* Tl₂Ca₂USe₆ [C2/m, No. 12]: DFT-HSE06 calculated band gap 1.88 eV
* C<sub>12</sub>H<sub>14</sub>CoF<sub>2</sub>N<sub>2</sub>O<sub>8</sub> [C2/m, monoclinic]: DFT-HSE06 calculated band gap 3.79 eV
* AcAg2F6 [C2/m]: DFT-r2SCAN calculated band gap 0.00 eV
* Sr2LaInSe5 [Cmc21]: r2SCAN+rVV10 calculated band gap 1.71 eV
* CaZnIn<sub>3</sub> intermetallic [I4mm, tetragonal]: DFT-r2SCAN calculated band gap 0.00 eV
* Cs<sub>2</sub>K<sub>2</sub>BeAs<sub>2</sub> (cesium potassium beryllium arsenide) [R-3m, rhombohedral]: DFT-HSE06 calculated band gap 1.74 eV
* CuCo<sub>4</sub>GaS<sub>8</sub> (copper cobalt gallium sulfide) [F-43m, cubic]: GW (G₀W₀@r2SCAN) calculated band gap 1.16 eV
* LaCuH4 [P21/m]: DFT-HSE06 calculated band gap 0.00 eV
* InAl<sub>2</sub>N<sub>3</sub> (indium aluminum nitride) [Cmc2<sub>1</sub>, orthorhombic]: DFT-HSE06 calculated band gap 3.51 eV
* Rb2LiIrH6 [P-3m1]: DFT-HSE06 calculated band gap 4.74 eV
* KCsGeSe<sub>2</sub>S [C2/m, monoclinic]: r2SCAN+rVV10 calculated band gap 1.86 eV
* KNd<sub>2</sub>NbO<sub>6</sub> (potassium neodymium niobium oxide) [C2/m, monoclinic]: GW (G₀W₀@r2SCAN) (remark: 4f levels left out) calculated band gap 5.71 eV
* YPd<sub>5</sub>Au<sub>2</sub> intermetallic [I4/mmm, tetragonal]: DFT-r2SCAN calculated band gap 0.00 eV
* Li3IO4 [Pmn21]: DFT-HSE06 calculated band gap 4.68 eV
* CsHgScTe<sub>3</sub> (cesium mercury scandium telluride) [Cmcm, orthorhombic]: r2SCAN+rVV10 calculated band gap 1.04 eV
* Hf2Rh5Au [Pbam]: DFT-r2SCAN calculated band gap 0.00 eV